Zn2ScO2N [P-3m1] / r²SCAN with spin-orbit coupling / r²SCAN band gap including spin–orbit coupling 1.11 eV